DFT results

Ni₄MgP₂ (R3̄m) by PBEsol -> lowest optical-branch frequency at the BZ center (negative for an imaginary mode) 94.66 cm^-1
YLa₄Mg₅ (P4/mmm) by PET-OMat-S (machine-learned potential) -> lowest optical-branch frequency at the BZ center (negative for an imaginary mode) 44.44 cm^-1
CrPd8 (I4/mmm) by PET-OMat-S (machine-learned potential) (remark: not the ground state) -> lowest optical-branch frequency at the BZ center (negative for an imaginary mode) 101.9 cm^-1
Rh₂Cr (I4/mmm) by PET-OMat-S (machine-learned potential) -> lowest optical-branch frequency at the BZ center (negative for an imaginary mode) 128.0 cm^-1
AuKTe₂ (P4/mbm) by PET-OMAD-S (machine-learned potential) -> lowest optical-branch frequency at the BZ center (negative for an imaginary mode) 13.10 cm^-1
BiSnAg (R3̄m) by MACE-MPA-0 (machine-learned potential) -> lowest optical-branch frequency at the BZ center (negative for an imaginary mode) 32.05 cm^-1
Cu₃Ir (P6₃/mmc) by SevenNet-l3i5 (machine-learned potential) -> lowest optical-branch frequency at the BZ center (negative for an imaginary mode) 39.34 cm^-1
Ga₂SbS₄ (I4/m) by PBEsol -> lowest optical-branch frequency at the BZ center (negative for an imaginary mode) -34.14 cm^-1
AlFeMn (I4mm) by PET-OMat-S (machine-learned potential) -> lowest optical-branch frequency at the BZ center (negative for an imaginary mode) 279.4 cm^-1
AlCu₃Ni₄ (I4/mmm) by PBEsol -> lowest optical-branch frequency at the BZ center (negative for an imaginary mode) 161.6 cm^-1
Al2V2O7 (C2/c) by MACE-MPA-0 (machine-learned potential) -> lowest optical-branch frequency at the BZ center (negative for an imaginary mode) 63.14 cm^-1
Hg2Zn3S4Se (Cm) by PBEsol -> lowest optical-branch frequency at the BZ center (negative for an imaginary mode) 27.49 cm^-1
MgHgS2 (Pmc21) by SevenNet-0+D3(BJ) (machine-learned potential) -> lowest optical-branch frequency at the BZ center (negative for an imaginary mode) 26.43 cm^-1
Fe5Pt4Pd (P2/m) by r2SCAN -> lowest optical-branch frequency at the BZ center (negative for an imaginary mode) 44.53 cm^-1
ordered In₀.₄Ga₀.₆Sb (I4̄m2) by PBEsol -> lowest optical-branch frequency at the BZ center (negative for an imaginary mode) 32.86 cm^-1
Pt₅V₄Ti (P4/mmm) by PBEsol -> lowest optical-branch frequency at the BZ center (negative for an imaginary mode) 51.19 cm^-1
NbHf₄C₂N₃ (Cm) by PET-MAD-S 1.6 (machine-learned potential) -> lowest optical-branch frequency at the BZ center (negative for an imaginary mode) 120.2 cm^-1
CoIrNb (P6₃/mmc) by SevenNet-0 (machine-learned potential) -> lowest optical-branch frequency at the BZ center (negative for an imaginary mode) -70.07 cm^-1
FePd6Zn5 (C2/m) by PBEsol -> lowest optical-branch frequency at the BZ center (negative for an imaginary mode) 55.79 cm^-1
AuCa₂Sr (P4mm) by PBEsol -> lowest optical-branch frequency at the BZ center (negative for an imaginary mode) 69.86 cm^-1
Y6AsSe5 (C2/m) by PBEsol -> lowest optical-branch frequency at the BZ center (negative for an imaginary mode) 73.77 cm^-1
Sn3Ge2Si (I-4m2) by PBEsol -> lowest optical-branch frequency at the BZ center (negative for an imaginary mode) 49.85 cm^-1
Mn₂La₃N₅ (Immm) by PET-OMat-S (machine-learned potential) (remark: not the ground state) -> lowest optical-branch frequency at the BZ center (negative for an imaginary mode) 86.15 cm^-1
Sc₃S₂ (R3̄c) by PBEsol -> lowest optical-branch frequency at the BZ center (negative for an imaginary mode) 71.19 cm^-1
CsIF (I4/mmm) by PBEsol -> lowest optical-branch frequency at the BZ center (negative for an imaginary mode) 31.64 cm^-1
PtAu4Ag (Cmc21) by PBEsol -> lowest optical-branch frequency at the BZ center (negative for an imaginary mode) 35.80 cm^-1
AlMo₂Ti₃ (P4/mmm) by PET-OMat-S (machine-learned potential) -> lowest optical-branch frequency at the BZ center (negative for an imaginary mode) 64.81 cm^-1
MnCa₂N₃ (P1̄) by PET-OMat-S (machine-learned potential) -> lowest optical-branch frequency at the BZ center (negative for an imaginary mode) 123.7 cm^-1
MoAgLiO₄ (I4̄) by PBEsol -> lowest optical-branch frequency at the BZ center (negative for an imaginary mode) 67.40 cm^-1
Ni₂LaGeSb (P4/nmm) by PET-OMat-S (machine-learned potential) -> lowest optical-branch frequency at the BZ center (negative for an imaginary mode) 37.84 cm^-1
Sn₆AuNi (C2/m) by PBEsol -> lowest optical-branch frequency at the BZ center (negative for an imaginary mode) 32.88 cm^-1
Zr₃Mg (R3̄m) by EAM (force field) -> lowest optical-branch frequency at the BZ center (negative for an imaginary mode) 54.85 cm^-1